- GaAlSTeSe [P1], P1 order with 36% unlike pairs: r²SCAN energy relative to the P1 order with 71% unlike pairs -0.095 meV/atom